Computed values

[rev-vdW-DF2] Al(N(CH3)2)(acac) adsorbed on Al/Ir-terminated IrAl(110), acac: acetylacetonate: Al–N bond length in the adsorbate = 1.93 Å, C–N bond length in the adsorbate = 1.48 Å
[rev-vdW-DF2] Al(iPr-amd)(CH3) adsorbed on Al-terminated θ-CuAl2(001), iPr-amd: N,N'-diisopropylacetamidinate: Al–N bond length in the adsorbate = 2.00 Å, longest intra-adsorbate C-N bond length = 1.53 Å